First-principles data

With TASK, we obtain for missing O atom with F added, near the boundary of amorphous ZrO2 on amorphous Al2O3 (0.1 Å into the amorphous Al2O3 from interface 1) (remark: one site in one model; one charge is only metastable; the same calculation in HSE06 missed its lab check) a (0/-1) charge transition level above the VBM of amorphous ZrO2 of 4.82 eV.
With r2SCAN meta-GGA, we obtain for O-deficient site (V_O) with 2 H added, close to the a-ZrO2/a-SiO2 interface (1.2 Å into the amorphous ZrO2 from interface 1) (remark: one site in one model; the passivant doesn't stay bonded at the defect; the defect moves or rebonds away from this site; a nearby site is lower; a lower state of another sort isn't counted; the same calculation in HSE06 missed its lab check) a (+4/+2) charge transition level above the VBM of amorphous ZrO2 of 2.07 eV.